First-principles data

compound	system	theory	remark	result
clean (111) surface of silver	Mo atom (in ClMoO2; bonded to 2 O and Cl, and to Ag of the surface) of the adsorbed product of the step MoO2Cl2 → MoO2Cl* + Cl*, coverage 0.87 per nm²	r²SCAN ΔSCF on r²SCAN+rVV10 geometries	not checked against measurements; the product may have lower forms; less sure for a transition metal in a compound	work-function-corrected Mo 3d5/2 BE shift (adsorbate-free surface Φ added) relative to Mo coordinated by 2 O and 2 Cl in gas-phase MoO2Cl2 -5.51 eV; Mo 3d5/2 initial-state CLS (vs. Mo bonded to 2 O and 2 Cl in gas-phase MoO2Cl2, adsorbate-free surface work function added) -1.58 eV; final-state (screening) part of the Mo 3d5/2 shift (relative to Mo bonded to 2 O and 2 Cl in gaseous MoO2Cl2, after adding the adsorbate-free surface's work function) -3.93 eV
clean (111) surface of rhodium	Mo atom (in Cl3MoO; bonded to O and 3 Cl, and to 3 Rh of the surface) of the adsorbed product of the step MoOCl4 → MoOCl3* + Cl*, coverage 1.01 per nm²	PBEsol ΔSCF on r²SCAN+rVV10 geometries	not checked against measurements; the product may have lower forms; less sure for a transition metal in a compound	work-function-corrected Mo 3d5/2 binding-energy shift (φ of the adsorbate-free surface added) relative to Mo coordinated by O and 4 Cl in the free MoOCl4 molecule -5.09 eV